## bixbyite In2O3 [Ia-3, no. 206], tellurium substitutional on oxygen, overall spin moment 0 μB when the defect charge is +6, 1 μB when it is +5, metastable arrangement when it is +6
DD-r2SCAN results
remark: it has rearranged away from the named sites; a lower state was found; one charge is never the lowest (negative U); an unsure charge correction; one vibration describes it poorly; such values missed their lab check
S (q = +6, from the q = +5 geometry): 51
accepting-mode phonon energy ħΩ for charge state +6, along the +6/+5 configuration coordinate: 30 meV
accepting-mode phonon energy ħΩ for charge state +5, along the +6/+5 configuration coordinate: 25 meV

## AlN, beryllium substitutional on aluminum complexed with a hafnium substitutional on aluminum, charge -1, spin 1/2, about C1 symmetry, nucleus: Al with 4 N at 1.87 to 1.90 Å, 5.36 Å from the atom with the most spin
DD-PBE0 on HSE06 geometries results
remark: the isotropic part lacks core polarization
isotropic ²⁷Al HFCC: 18.4 MHz
²⁷Al dipolar hyperfine coupling b (A∥ = a_iso + 2b): 0.92 MHz

## hydroxylated (001)-oriented monoclinic ZrO2 surface with 7.5 × 10¹⁴ bridging OH/cm², band of the O-H stretch of hydrogen-bonded OH bonded to two Zr (the higher in wavenumber of 2 such; one mode per cell) at the reacting site after the step O-H* + MoO2Cl2 → O-MoO2Cl* + HCl, cell area 1.1 nm²
GGA-PBEsol results
remark: not checked against measurements; the product may have lower forms
out-of-plane IR intensity per cell: 1.3 km/mol

## polar Pca2₁ Hf0.75Zr0.25O2 containing Y on 12.5% of cation sites together with compensating O-site vacancies on 3.12% of O sites, zero pressure, one Hf21Zr7Y4O62 SQS
r2SCAN+rVV10 results
O effective coordination number: 3.4
average bond distance of O to its bonded neighbors: 2.141 Å

## HfZrO4 [Pc], Ga on Hf's site next to W on Hf's site, an ordered alloy, in its lowest form at each charge
DD-r2SCAN results
remark: not checked against measurements
relaxation volume ΔV_rel of the 0 charge state: -5.3 Å³

## hydrolysis of the In–As bond in the InAs cluster model In(OH)2(H2O)-AsH2 by H2O in aqueous solution, without additional explicit water molecules, etchant 1 mol L⁻¹, hydrolysis route
r2SCAN-D4/SMD//B3LYP-D4 results
remark: this method missed its lab check; includes the metal's uptake of water; the metal may hold too few waters
ΔG(separated reactants → reactant complex) at 25 °C: -2.0 kJ mol⁻¹
ΔG_TS1 relative to infinitely separated reactants (transfer of 2 H), 25 °C: 96.6 kJ mol⁻¹
relative Gibbs free energy of the intermediate at 25 °C (bond not yet cleaved, nothing new on the metal centre apart from water, separated reactants = 0): 49.9 kJ mol⁻¹
Gibbs free energy change from the separated reactants to the product complex at 25 °C: 66.4 kJ mol⁻¹

## IrF6(a) → IrF5(a) + F(a) on the Ir(211) surface with a preadsorbed hydrogen density of 5.5 atoms/nm², surface cell area 1.09 nm²
harmonic transition-state theory on r2SCAN+rVV10//rev-vdW-DF2 results
remark: the same calculation in rev-vdW-DF2 missed its lab check on clean surfaces' barriers; may be too fast, as any rise to the separated fragments isn't counted
base-10 logarithm of the forward reaction rate constant in s⁻¹ at 200 °C: 11.0
base-10 logarithm of the forward reaction rate constant in s⁻¹ at 300 °C: 11.2
base-10 logarithm of the forward reaction rate constant in s⁻¹ at 400 °C: 11.4
log₁₀ of the reaction probability per gas-surface collision at 300 °C, without blocking by the layer: 0.0

## fluorinated (001)-oriented m-HfO2 slab with 7.6 bridge-bonded F atoms per nm², P atom (bonded to 3 H, and to Hf of the surface) of intact adsorbed PH3, coverage 0.95 × 10¹⁴ cm⁻²
r2SCAN on r2SCAN+rVV10 geometries results
remark: one of several forms of this termination; the surface is metastable, as it has a lower form
ground-state QTAIM charge of P: 1.49 e
Bader charge on P in the core-hole state, including the charge of the hole: 0.30 e
ΔN_Bader of the adsorbate (core-hole state minus ground state, overestimates charge transfer): 0.19

## Al(acac)(CH3)2(ads) on RuAl(110) terminated by a mixed Al/Ru layer, acac: acetylacetonate
r2SCAN+rVV10//rev-vdW-DF2 results
remark: the same calculation in rev-vdW-DF2 missed its lab check; the slab's lower magnetic state isn't used
chemisorption or physisorption energy (negative if bound): -2.68 eV
ΔE_form (ref. Al(s), CH4(g), H2O(g), H2(g)): 2.69 eV

## amorphous phase of ZrSiO4, one H2O molecule, most stable site in a single supercell, center 2.39 Å from the nearest unperturbed host atom, shortest guest–host distance d(H–O) = 2.00 Å
PBE0-D3(BJ) on r2SCAN+rVV10 geometries results
remark: not checked against measurements; a learned potential made the glass; bonds of the glass change; for the intact gas, which may also react with the glass
incorporation energy E_inc (free-gas reference, negative means bound): -0.95 eV

## amorphous multicomponent oxide with In, Ga and Zn cations in a mole ratio of 1:4:1, H atom (neighbours Ga at 1.60 Å (which has 4 O); nearest O at 2.68 and 2.69 Å) at an O vacancy holding one H (charge +1; as H on metal; the missing O was bonded to 2 Ga; nearest metals Ga at 1.8 Å, Ga at 2.4 Å, Zn at 2.7 Å, Ga at 2.9 Å and Zn at 3.0 Å)
LAK on r2SCAN geometries results
remark: such values missed their lab check, which had only other elements; a learned potential made the glass
²H NMR quadrupolar coupling parameter C_Q: 0.068 MHz
EFG tensor asymmetry: 0.07

## initially bare Si-Co-Si-trilayer-terminated CoSi2(111) after adsorption of 24.6 O per nm², 1.10 nm² surface cell
r2SCAN+rVV10 results
remark: a rebuilt layer, which a real surface needn't reach; the slab may be too thin
mean Bader charge of lifted surface Si bonded to 4 O from the added atoms, before modification: 0.49 e
mean Bader charge of lifted surface Si bonded to 4 O from the added atoms, after modification: 3.35 e

## amorphous SiO2 with 4.1 OH/nm², band of the C-C stretch of CH3 bonded to C (mixed with the N-C stretch of CH3 bonded to N; one mode per cell) at the reacting site after the step O-H* + Hf(NEtMe)4 → O-Hf(NEtMe)3* + HNEtMe, cell area 1.5 nm²
r2SCAN+rVV10 results
remark: one small patch, and a learned potential made the glass; the product may have lower forms
relative contribution of the named vibration to the band: 41 %

## W [Im-3m, no. 229], ordered alloy formed by replacing 1 out of every 16 W atoms with Os, charge-neutral W15Os cell with Pm-3m symmetry, uniaxial tensile loading along [100], all other stress components relaxed to zero
GGA-PBEsol results
remark: not checked against measurements; earlier instabilities weren't tested
ideal tensile strength σ_ideal at the first Cauchy stress maximum: 26.1 GPa
engineering strain at the peak of the tensile stress–strain curve: 11.7 %
change in ideal tensile strength relative to the pure host: -12.5 %

## Mn-substituted ZnO (P63mc, Zn-site dopant fraction 1.39%, dopant density 5.9×10²⁰ cm⁻³), neutral dopants in a periodic supercell, undoped r2SCAN lattice parameters, without SOC
TASK on r2SCAN geometries results
remark: not checked against measurements; other states lie between the host-like edges
calculated change in the gap between the host-like VBM and CBM on doping: 0.053 eV

## the gas-phase dissociative electron attachment e⁻ + Hf(OMe)4 → Hf(OMe)3⁻ + OCH3
CCSD(T)//ωB97X-D3(BJ) results
remark: not checked against measurements
thermochemical onset at 0 K: 4.68 eV

## gas-phase protolytic ligand exchange between In(CH3)3 and CH3C(O)OH forming In(CH3C(O)O)(CH3)2 and CH4
ωB97M-V//ωB97X-D3(BJ) results
enthalpy of reaction at 298 K: -161.1 kJ mol⁻¹
Gibbs free energy of the products relative to the reactants at 100 °C and 1 bar: -144.8 kJ mol⁻¹
Gibbs free energy of the products relative to the reactants at 200 °C and 1 bar: -140.3 kJ mol⁻¹
Gibbs free energy of the products relative to the reactants at 300 °C and 1 bar: -135.7 kJ mol⁻¹
Gibbs free energy of the products relative to the reactants at 400 °C and 1 bar: -131.0 kJ mol⁻¹

## amorphous oxide of In and Ga in the atomic ratio 1:2, O atom (bonded to 1 In and 2 Ga; 2.75 Å from the defect) at interstitial H (charge +1; as a hydroxyl; nearest metals Ga at 2.4 Å, In at 2.6 Å, In at 2.7 Å, In at 3.0 Å and Ga at 3.1 Å)
HSE06 on r2SCAN geometries results
remark: such values missed their lab check; a learned potential made the glass
¹⁷O quadrupolar coupling constant C_Q: 6.53 MHz

## O interstitial close to the Si(001)/HfO2 interface, 0.7 Å into the Si from interface 1, the upper (001) face of Si against HfO2, bonded to 2 Si at charge 0, bonded to 1 Hf + 2 Si at charge -2
TASK results
remark: one site in one model; a metastable level in HSE06; not converged with the cell's size; the same calculation in HSE06 missed its lab check
E(-1/-2) − EV, with EV of Si: 0.31 eV

## amorphous oxide of In and Zn in the atomic ratio 1:1, O atom (bonded to 3 In and 1 Zn; 3.03 Å from the defect) at an O vacancy holding one H (charge -1; as H on metal; the missing O was bonded to 1 In and 2 Zn; nearest metals Zn at 1.7 Å, In at 1.9 Å, Zn at 2.0 Å, Zn at 3.1 Å and Zn at 3.4 Å)
r²SCAN results
remark: not checked against measurements; a learned potential made the glass; it may ionize in a larger cell; metals trap two of the electrons, and in HSE06 such forms are almost never as stable as charge +1; without the cell's charged background, about 0.2 eV higher per unit of positive charge; with the core hole its sign may differ
initial-state oxygen 1s core-electron binding energy minus its mean value in the film without defects: -0.17 eV
defect-induced initial-state shift in the O 1s binding energy of the same atom: -0.09 eV

## *CH2CH(CH2)NH → *CH2CH(CH2)N + *H on NiAl(100) (Al-terminated)
optB88-vdW//rev-vdW-DF2 results
remark: not checked against measurements
energy change of the surface reaction, each species adsorbed on its own: 0.21 eV

## the gas-phase ligand exchange Ni(EtCp)2 + Al(CH3)3 → Ni(EtCp)(CH3) + Al(EtCp)(CH3)2
ωB97X-D3(BJ) results
entropy of reaction at 298 K and 1 bar: 18.4 J/(mol K)
vibrational zero-point term in ΔrH: 2.4 kJ mol⁻¹

## ZrO2:(Sc,V) in the polar Pca2₁ phase, on 6.25% and 6.25% of cation sites respectively, zero stress, single Zr28Sc2V2O64 SQS, homogeneous polarization switching via the tetragonal phase
HSE06 on r2SCAN+rVV10 geometries results
calculated energy band gap (at the transition state): 3.65 eV

## gas-phase dissociative ionization e⁻ + Sn(dmae)2 → Sn(dmae)⁺ + dmae + 2 e⁻, dmae: 2-dimethylaminoethoxo
r2SCAN-D4//ωB97X-D3(BJ) results
remark: not checked against measurements
thermochemical onset at 0 K: 9.14 eV

## ionization equilibrium Cd(C3H2O4)(H2O)6 ⇄ H⁺ + Cd(C3H2O4)(OH)(H2O)3⁻ + 2 H2O in aqueous medium, ligand, in any protonation state: malonate
PBE0-D3(BJ)/SMD//B3LYP-D4 with no outer waters and a literature proton hydration energy results
remark: the same calculation in ωB97M-V/SMD missed its lab check; the method's mean absolute error on like measurements is 4.1 log units
negative base-10 logarithm of the acid dissociation constant at 25 °C: 10.4

## the gas-phase protolysis Nb(CH3)3Cl2 + CH3OH → Nb(CH3O)(CH3)3Cl + HCl
ωB97X-D3(BJ) results
activation entropy at 298 K and 1 bar relative to the separated reactants on the singlet surface: -168.3 J/(mol K)
zero-point energy correction to the activation enthalpy from separated reactants (singlet pathway): -5.7 kJ mol⁻¹

## amorphous phase of La2Si2O7, reaction Si-O + H2 → Si-H + H-O of one molecule with one Si-O bond, reaction at Si in 4-fold O coordination, cleaving a representative 1.63 Å bond to O that is linked to 1 Si and 2 La at 103° and 134° to the cleaved bond
r2SCAN on r2SCAN+rVV10 geometries results
remark: not checked against measurements; a learned potential made the glass; other bonds change too; the search is unsure in glasses with a metal
pre-reactive complex energy relative to the separated reactants (free molecule and empty glass): 0.51 eV

## a 3-atom W cluster on bare hexagonal La2O3(0001), lowest form found, unreacted with the surface
r2SCAN+rVV10 results
remark: this method missed its lab check
cluster binding energy per atom vs. separated adatoms on the surface (positive = bound): 2.39 eV
E_(N−1) + E1 − EN (adsorbed clusters and isolated adatom): 4.07 eV
energy per atom relative to the bulk metal: 3.79 eV
mean adsorption energy per atom relative to free atoms (positive = exothermic): 4.56 eV

## Nb4N3 [I4/mmm], Mn migration by the vacancy mechanism, on Nb's site, paired with a vacancy of Nb
r²SCAN results
Bader charge on Mn in the most stable configuration: 0.95 e
Mn magnetic moment in the lowest-energy configuration: 3.95 μ_B
relaxation volume Ω_rel of the lowest-energy state: -4.1 Å³
closest Mn-N contact in the lowest-energy structure: 2.20 Å

## inward diffusion of O at the Pd(100) surface, 1.6 O atoms/nm², from its most stable site up to 2.15 Å deep to that 2.15 to 4.3 Å deep
RPBE on rescaled rev-vdW-DF2 geometries results
remark: not checked against measurements; not the effective barrier, as the route passes a lower minimum that would trap the atom
ETS − EIS without zero-point energy: 1.25 eV

## bare Ge(100), with buckled dimers (p(2×2)), C atom (bonded to H, C and 2 Co) of intact adsorbed dicobalt hexacarbonyl tert-butylacetylene, coverage 0.78 per nm²
r2SCAN ΔSCF on r2SCAN+rVV10 geometries results
remark: not checked against measurements; partly dissociated, with a bond stretched by over 18%
initial-state part of the C 1s shift (relative to C bonded to H, C and 2 Co in gaseous CCTBA): 0.29 eV

## ZrO2:(Ge,Ti) in the polar Pca2₁ phase, on 6.25% and 6.25% of cation sites respectively, zero pressure, one Zr28Ge2Ti2O64 SQS
r2SCAN+rVV10 results
remark: not checked against measurements; the polar phase is strongly distorted
unit-cell parameter a: 5.315 Å
b: 5.026 Å
c-axis lattice constant: 5.065 Å